Calculated properties

bare In0.5Ga0.5As(110) slab, recoil ejection of In from the surface, In held by 3 In-As bonds to the surface, 0.71 Å below the outermost atom, knocked at 50° to the outward normal with a random open azimuth, 9.646 eV recoil, single trajectory, 1.46 nm² slab cell, 0 K by r²SCAN molecular dynamics (remark: may be off, as the trajectory didn't conserve energy well) => greatest force pulling the In back 1.49 eV/Å, rise of the In at the greatest force 0.71 Å, angle of its flight from the normal (as the In comes clear) 67 degrees, kinetic energy of its lateral motion (as the In comes clear) 3.91 eV, kinetic energy of the slab (as the In comes clear) 0.71 eV, largest displacement in the slab (as the In comes clear) 0.99 Å